First-principles data

Crystal & Case & Functional & Result \\
\hline
N occupying an interstitial site under the Al-terminated (110) surface of gamma-TiAl & indices of the four-atom cell, 1.5 N atoms/nm², most stable site 2.15 to 5 Å deep & rev-vdW-DF2 & height of N above the clean surface's top atoms -5.51 Å; distance from N to the nearest Ti 2.04 Å; distance from N to the nearest Al 2.06 Å; Bader charge of N -2.15 e \\
N in-diffusion saddle point for the Al termination of Al$_3$Ta(110) & the most weakly bound atom of an adsorbed layer of 4.3 N atoms/nm² (3 per cell), with the others left on the surface, between its most stable site on the surface and that up to 2.15 Å deep & rev-vdW-DF2 & height of N above the clean surface's top atoms 0.04 Å; distance from N to the nearest Al 1.88 Å; distance from N to the nearest Ta 1.99 Å; distance from N to the nearest other N of the layer 2.89 Å; Bader charge of N -1.95 e \\
transition state for N diffusion into Ru(10$\bar{1}$1) & the most weakly bound atom of an adsorbed layer of 10.6 N atoms/nm² (7 per cell), with the others left on the surface, between its most stable site up to 2.15 Å deep and that 2.15 to 4.3 Å deep & rev-vdW-DF2 & height of N above the clean surface's top atoms -2.56 Å; distance from N to the nearest Ru 1.84 Å; distance from N to the nearest other N of the layer 4.31 Å; Bader charge of N -0.88 e \\